{"formula": "PbSn2Si", "sg": "R3m", "xc": "DFT (PBE)", "E_form [eV atom⁻¹]": 0.24}
{"formula": "B2 RuTi", "sg": "Pm-3m", "case": "uniaxial [001] strain of +3%", "xc": "DFT (r2SCAN)", "remark": "doubtful", "E(ε) − E(0) [meV/atom]": 13.66}
{"formula": "SnAl10InBa10", "sg": "Pmm2", "xc": "DFT (r2SCAN)", "mean density of states in a window of roughly ±0.4 eV centred on E_F [states/eV per atom]": 0.498}
{"formula": "Pb2FeNbO6", "sg": "Amm2", "case": "on the lattice of Ba2FeNbO6", "xc": "DFT (PBE)", "mean density of states in a window of roughly ±0.2 eV centred on E_F [states/eV per atom]": 0.247, "spin polarisation of the electronic states near the Fermi level [%]": -66.92, "highest spin moment of any atom [μ_B]": 3.630, "observed": "unstrained PbFe0.5Nb0.5O3 (alloy, rhombohedral perovskite, R3): ordered moment = 0.8 μB (polycrystal, for Fe, 77 K, neutron diffraction)"}
{"formula": "Sn5S2Se8", "sg": "P-3m1", "xc": "optB88-vdW", "theoretical minimum direct band gap [eV]": 0.489}
{"formula": "ScInRb2Se4", "sg": "I-42m", "xc": "AM05", "shear modulus (VRH average) [GPa]": 11.13, "Young's modulus (Voigt–Reuss–Hill average) [GPa]": 28.09, "C11 [GPa]": 35.35, "C12 [GPa]": 7.30, "C13 [GPa]": 7.66}
{"formula": "AlGaIn2P4", "sg": "P-4m2", "case": "constrained to the In2GaAlAs4 lattice", "xc": "PET-OMat-S+D3(BJ) (machine-learned potential)", "C44 [GPa]": 44.90, "Voigt-Reuss-Hill Poisson ratio ν_VRH": 0.160, "polycrystalline longitudinal sound velocity [km/s]": 4.941, "transverse elastic wave velocity in the polycrystal [km/s]": 3.144, "Debye temperature (elastic) [K]": 349.3}
{"formula": "rosiaite-type calcium metaantimonate", "case": "uniaxial [1-100] strain of +1.5%", "xc": "DFT (PBEsol)", "theoretical minimum direct band gap [eV]": 3.031}
{"formula": "Cd6Se5Te", "sg": "Cm", "case": "+1.6% (100) biaxial strain", "xc": "PET-MAD-S 1.6 (machine-learned potential)", "volume [Å³/atom]": 30.3}
{"formula": "Al2NiCo", "sg": "P2/m", "case": "+0.75% (010) biaxial strain", "xc": "DFT (PBE)", "magnetization M [μB per atom]": 0.21}
{"formula": "B1 potassium bromide", "xc": "DFT (r2SCAN)", "m_h* (harmonic average over directions) [m_0]": 1.404, "m.p. [K]": 893.2, "observed": "melting point = 735 °C, or 1008 K"}
{"formula": "MoW4", "sg": "I4/m", "xc": "EAM (force field)", "volume [Å³/atom]": 15.9}